{"compound": "SnPbPBr", "space_group": "P2/m", "method": "GGA-PBE", "formation energy [eV per atom]": -0.4}
{"compound": "BiSb3Se4Te2", "system": "neutral V_{Sb} (site 3 of 3) in a sheet, 20-atom supercell", "method": "HSE", "remark": "doubtful: the moment doesn't fit the electron count, so bands are partly filled on this k-mesh", "calculated widest gap near the Fermi level [eV]": 0.660, "calculated gap between filled and empty levels [eV]": 0.000, "net spin moment of the cell [μB]": 1.498, "largest spin moment on one atom [μB]": 0.133}
{"compound": "B2 TiOs", "space_group": "Pm-3m", "system": "neutral V_{Os}, 32-atom supercell, Os-rich conditions", "method": "GGA-PBEsol", "formation energy [eV]": 2.7}
{"compound": "YB6", "space_group": "Pm-3m", "system": "neutral C_{i}, 28-atom supercell, Y-rich conditions", "method": "LAK", "remark": "doubtful: it includes the strain energy of another functional's geometry", "formation energy [eV]": 3.5}